Computed values

C9H16ClCuNO8 (P-1) by r2SCAN+rVV10 => heat of formation -0.62 eV atom⁻¹
francium rubidium iodide (FrRb₄I₅) (R-3m, #166) by r2SCAN+rVV10 => heat of formation -1.70 eV atom⁻¹
Ta₅Nb₂Fe intermetallic (Pbam, #55) by r²SCAN => heat of formation 0.03 eV atom⁻¹
cesium lithium zinc sulfide (CsLiZnS₂) (I-4m2, #119) by r²SCAN => heat of formation -1.34 eV atom⁻¹
La2CuSn4 (Amm2) by r²SCAN => heat of formation -0.67 eV atom⁻¹
Zr₂TaNi intermetallic (P4/mmm, #123) by r²SCAN => heat of formation -0.10 eV atom⁻¹
yttrium rhodium telluride (Y₄RhTe₃) (P2/c, #13) by r2SCAN+rVV10 => heat of formation -1.40 eV atom⁻¹
HfIrPd₂ intermetallic (P4/mmm, #123) by r²SCAN => heat of formation -0.79 eV atom⁻¹
lanthanum magnesium antimonide (LaMg₃Sb₃) (R-3, #148) by r2SCAN+rVV10 => heat of formation -0.79 eV atom⁻¹
bismuth zinc fluoride (Bi₂ZnF₈) (C2/m, #12) by r²SCAN => heat of formation -2.58 eV atom⁻¹
K2HfI2Br4 (I4/mmm) by r2SCAN+rVV10 => heat of formation -1.64 eV atom⁻¹
Fr3OsO4 (I4/mmm) by r²SCAN => heat of formation -1.43 eV atom⁻¹
AgCN₄H₄ (P-1, #2) by r2SCAN+rVV10 => heat of formation 0.08 eV atom⁻¹
BaMg₂Ag₂Sn₂ intermetallic (R-3m, #166) by r²SCAN => heat of formation -0.42 eV atom⁻¹
CaY5Al4 (P4/mmm) by r²SCAN => heat of formation -0.33 eV atom⁻¹
barium strontium copper antimonide (BaSrCu₂Sb₂) (P-3m1, #164) by r2SCAN+rVV10 => heat of formation -0.83 eV atom⁻¹
silver scandium neptunium sulfide (Ag₂Sc₂NpS₆) (C2/m, #12) by r²SCAN => heat of formation -1.53 eV atom⁻¹
Zr₂NH₂ (P-3m1, #164) by r²SCAN => heat of formation -1.16 eV atom⁻¹
BiZrSbO₆ (P-31c, #163) by r²SCAN => heat of formation -2.17 eV atom⁻¹
vanadium iron platinum nitride (V₂FePtN) (P4/mmm, #123) by r²SCAN => heat of formation -0.69 eV atom⁻¹
Ce3MnBi5 (P63/mcm) by r2SCAN+rVV10 => heat of formation -0.75 eV atom⁻¹
YAu₃Zn₉ intermetallic (C2/m, #12) by r²SCAN => heat of formation -0.26 eV atom⁻¹
Ba4IrSI2 (P2/m) by r2SCAN+rVV10 => heat of formation -1.52 eV atom⁻¹
CaLuIO₆ (P-31c, #163) by r²SCAN => heat of formation -2.06 eV atom⁻¹